Computed values

GaSbS4 in I-4 by r2SCAN+rVV10 => D_calc 3.52 g/cm³, formation energy ΔE_cp relative to the most competing phases 99 meV/atom, E_coh 3.40 eV per atom